Calculated properties

When ZnZr(PO4)2 (I-4m2) is calculated with r²SCAN, the bulk modulus is 179 GPa.
We ran r²SCAN on the (120) surface of NbW2B (P42/n) and found that its work function is 3.86 eV.
We ran r²SCAN on La2Zr3RuSn2 (P4/mmm) and found that its net magnetic moment is 0.00 μB/atom.
When Ni4Ga3Sb (Im-3m) is calculated with r²SCAN+rVV10, the shear modulus is 38 GPa and the Young's modulus is 104 GPa.